Computed values

Within r2SCAN+rVV10, a shorted capacitor of polar (Pca21) Hf0.5Zr0.5O2 (111) between Pt(111) electrodes (6 cation planes thick, ordered alloy, fcc Pt strained to fit the film, abrupt single-domain model, polarization counted from cubic fluorite, polarized from bottom to top, with one O vacancy just under cation plane 2 from the bottom (by its place in the cubic fluorite), on a site that is threefold in the bulk, one per 45 Å², neutral cell) (remark: not checked against measurements; an electrode reconstructed; the defect may be spread over several sites) is found to have a number of electrons that the defect gives the bottom electrode's own atoms (Bader) of 0.91 and a number of electrons that the defect gives the top electrode's own atoms (Bader) of 0.03.